Q: What does r2SCAN+rVV10 give for the reaction O-Co(C5H5)* + H2O2 → O-Co(OOH)* + CpH (co-reactant's ligand exchange; following O-H* + CoCp2 → O-Co(C5H5)* + CpH; the grafted Co is bonded to one O and one OH of the surface) on hydroxylated α-cristobalite SiO₂(101) with 4.9 single silanols per nm² (1.63 nm² cell) (remark: this method missed its lab check on barriers; a lower path may exist; a spin crossing wasn't calculated; the reference surface isn't in its lowest form; the reference surface relaxed to a lower form; the surface rearranged as it relaxed)?
A: The ΔE‡ (from the adsorbed state) is 0.89 eV, the transition-state energy relative to the separated reactants is -0.10 eV, the reverse barrier from the adsorbed products is 0.64 eV and the maximum uphill energy along the full pathway through desorption, from any state to any later one is 1.34 eV.

Q: What does rev-vdW-DF2//r2SCAN+rVV10 give for the etch step (*Ge)SiH2(OH) + H2O(g) → *GeH + SiH2(OH)2(g) (H2O breaking the last Si-Ge back bond) on Ge(111), with one H on each top Ge atom (1.25 nm² cell) (remark: r2SCAN+rVV10 missed its lab check on barriers)?
A: The barrier height ΔE‡ above the adsorbed pre-reaction complex is 1.09 eV, the transition-state energy relative to the separated reactants is 0.72 eV and the reverse barrier from the adsorbed products is 1.50 eV.